Cu8Ti (I4/mmm, tetragonal), (100) slab, 7.7 Å thick by OFR2 => average DOS within approximately ±0.2 eV of the Fermi level 0.605 states/eV per atom
SnTe2 (P-3m1), (0001) surface, 11.3 Å film by optPBE-vdW => average DOS within approximately ±0.2 eV of the Fermi level 0.565 states/eV per atom
AlCNb (P4/nmm, tetragonal), (110) slab, 6.6 Å thick by r2SCAN => average DOS within approximately ±0.2 eV of the Fermi level 0.362 states/eV per atom
BaSi2Zn2 (I4/mmm, tetragonal), (100) slab, 8.9 Å thick by r2SCAN => average DOS within approximately ±0.2 eV of the Fermi level 0.198 states/eV per atom